Q: What does optB86b-vdW give for AsIn₆P₃Sb₂ (P3m1) (remark: doubtful: it includes the strain energy of another functional's geometry)?
A: The formation energy from the elements is -0.10 eV per atom.

Q: What does r²SCAN+D3(BJ) give for AlHg₂LiSe₄ (I-4)?
A: The formation energy from the elements is -0.75 eV per atom.

Task: estimate the WC result for CdMgS₂Te₂Zn₂ (P2).
Answer: formation energy from the elements -0.66 eV per atom

Task: estimate the BEEF-vdW result for OScY₃ (Pm-3m).
Answer: formation energy from the elements -1.14 eV per atom

Task: estimate the DFT (r2SCAN) result for O₇Sn₂Sr₃ (Cmmm).
Answer: formation energy from the elements -2.43 eV per atom

Task: estimate the PET-OMAD-S (machine-learned potential) result for InPdSn (F-43m).
Answer: formation energy from the elements -0.45 eV per atom

Task: estimate the DFT (PBEsol) result for Co₃CsK₂Se₆ (C2/m).
Answer: formation energy from the elements -0.58 eV per atom

Q: What does DFT (LDA) give for AlCuGa (F-43m)?
A: The formation energy from the elements is -0.18 eV per atom.

Q: What does DFT (PBEsol) give for Al₂NbTi (Pmn2₁)?
A: The formation energy from the elements is -0.33 eV per atom.

Task: estimate the LAK result for BaLa₂Ni (R3m) (remark: doubtful: it includes the strain energy of another functional's geometry).
Answer: formation energy from the elements -0.02 eV per atom

Task: estimate the DFT (PBEsol) result for ScZr2Al (I-4m2).
Answer: formation energy from the elements -0.27 eV per atom

Task: estimate the hybrid DFT (HSE06) result for AuSiSr (I-4m2).
Answer: formation energy from the elements -0.57 eV per atom

Task: estimate the DFT (r2SCAN) result for AsCaMgPSr (Cmc2₁).
Answer: formation energy from the elements -1.29 eV per atom

Q: What does DFT (LDA) give for Ga₂GeMgN₄ (Pmm2)?
A: The formation energy from the elements is -0.73 eV per atom.

Task: estimate the DFT (PBEsol) result for Hf₃N₄Zr (Pmm2).
Answer: formation energy from the elements -1.86 eV per atom

Q: What does DFT (r2SCAN) give for Ga₅InSb₆ (P-4m2)?
A: The formation energy from the elements is -0.22 eV per atom.

Task: estimate the hybrid DFT (HSE06) result for AgAu₄Mg₂ (I4/mmm).
Answer: formation energy from the elements -0.32 eV per atom

Task: estimate the r²SCAN+D3(BJ) result for Se₄TiZr (P-3m1).
Answer: formation energy from the elements -1.42 eV per atom

Task: estimate the PET-OMat-S (machine-learned potential) result for WPt2Ni (I4/mmm).
Answer: formation energy from the elements -0.25 eV per atom

Q: What does DFT (PBEsol) give for CHfN₂Nb₂ (I4mm)?
A: The formation energy from the elements is -1.25 eV per atom.

Q: What does MS1 give for ZrNb3O6 (R-3)?
A: The formation energy from the elements is -2.76 eV per atom.

Q: What does DFT (PBEsol) give for Cu₂GeS₂Se₂Zn (C2)?
A: The formation energy from the elements is -0.41 eV per atom.

Q: What does hybrid DFT (HSE06) give for Si₂TiV₂Zr (I4mm)?
A: The formation energy from the elements is -0.80 eV per atom.

Task: estimate the hybrid DFT (HSE06) result for Al₅Co₂Cu (Pm) (remark: doubtful: it includes the strain energy of another functional's geometry).
Answer: formation energy from the elements -0.14 eV per atom

Q: What does DFT (r2SCAN) give for NaRbSe (P4/nmm)?
A: The formation energy from the elements is -1.31 eV per atom.

Task: estimate the DFT (r2SCAN) result for Hf₃Rh₄Ta (Cm).
Answer: formation energy from the elements -0.79 eV per atom

Task: estimate the r²SCAN+rVV10 result for NiAg4Sn (C2/m).
Answer: formation energy from the elements 0.11 eV per atom

Q: What does PET-OMAD-S (machine-learned potential) give for Ag₃S₂SbSeTe (P1)?
A: The formation energy from the elements is -0.05 eV per atom.

Task: estimate the PET-OMAD-S (machine-learned potential) result for AuPd₄ (Immm).
Answer: formation energy from the elements -0.03 eV per atom

Task: estimate the DFT (LDA) result for CN₂Ti₆Zr₃ (C2/m) (remark: doubtful: it includes the strain energy of another functional's geometry).
Answer: formation energy from the elements -0.98 eV per atom

Q: What does DFT (r2SCAN) give for CdCu₃Y₂ (P4mm)?
A: The formation energy from the elements is -0.17 eV per atom.

Task: estimate the hybrid DFT (HSE06) result for CdCN2 (I-42d) (remark: doubtful: it includes the strain energy of another functional's geometry).
Answer: formation energy from the elements 0.09 eV per atom